First-principles data

Q: What does DFT (r2SCAN) give for Nb (Im-3m) (in shear on (112) along [11-1], other stresses relaxed) (remark: the structure may change to another form before the highest stress; past the first instability in r2SCAN)?
A: The bond length d of the most stretched Nb–Nb pair at a shear strain of 31.5% is 3.381 angstrom, the bond length d of the most stretched Nb–Nb pair at a shear strain of 35% is 3.439 angstrom, the bond length d of the most stretched Nb–Nb pair at a shear strain of 38.5% is 3.501 angstrom, the bond length d of the most stretched Nb–Nb pair at a shear strain of 42% is 3.558 angstrom, the bond length d of the most stretched Nb–Nb pair at a shear strain of 43.8% is 3.588 angstrom and the bond length d of the most stretched Nb–Nb pair at a shear strain of 45.5% is 3.492 angstrom.